{"formula": "amorphous TiO₂ with 4.1 OH/nm²", "case": "reaction O-H* + HfCp2Me2 → O-Hf(C5H5)2Me* + CH4 (HfCp2Me2 = bis(cyclopentadienyl)dimethylhafnium), 1.46 nm² cell", "xc": "r2SCAN+rVV10", "remark": "one patch of a glass that a learned potential made", "d_Hf-O (new bond, product state) [Å]": 1.99}
{"formula": "polar orthorhombic (Pca21) Hf₀.₅Zr₀.₅O₂", "case": "(111) film at +1% biaxial strain, one quasi-random Hf16Zr16O64 cell", "xc": "r2SCAN+rVV10", "density (ρ) [g/cm3]": 8.176, "effective polar optical phonon frequency [1/cm]": 300}